Simulation summary

According to HSE12, the hexagonal zirconium monoxide (10-11) surface (d_slab = 10.4 Å) has a calculated energy gap of 0.00 eV.